## Hf2WC3 (No. 164)
DFT-PBEsol results
ρλ perpendicular to the c-axis: 18.96 10⁻¹⁶ Ω m²
c-axis resistivity–mean free path product: 17.74 10⁻¹⁶ Ω m²
Hill-averaged Poisson ratio: 0.211
longitudinal sound speed in the polycrystalline material: 6.432 km/s
v_t (polycrystal): 3.893 km/s
Debye temperature from elastic wave velocities: 568.5 K